Calculated properties

crystal & symmetry & method & alloy formation enthalpy from the P4/nmm parent compounds AgPbTeF and LiPbTeF [meV per atom] \\
\hline
LiAgPb$_2$Te$_2$F$_2$ & P-4m2, no. 115 & DFT-r2SCAN & -2.788 \\